{"formula": "FrRb₃Te₂", "sg": "P-4m2", "case": "point defect v(Rb)⁰ (site 1 of 3), 24-atom cell", "xc": "PBEsol", "remark": "doubtful: the moment doesn't fit the electron count, so bands are partly filled on this k-mesh", "net spin moment of the cell [μB]": 0.754, "largest spin moment on one atom [μB]": 0.113}
{"formula": "sphalerite ZnTe", "case": "point defect Cr(Zn), 1 in 16", "xc": "SOGGA", "net spin moment of the cell [μB]": 4.002, "largest spin moment on one atom [μB]": 3.618}
{"formula": "lime (CaO)", "case": "point defect Si(O), 1 in 16", "xc": "PBEsol", "net spin moment of the cell [μB]": 2, "largest spin moment on one atom [μB]": 0.841}
{"formula": "Cs₂CaCl₂I₂", "sg": "I4/mmm", "case": "point defect Te(I), 1 in 10", "xc": "r2SCAN", "net spin moment of the cell [μB]": 1}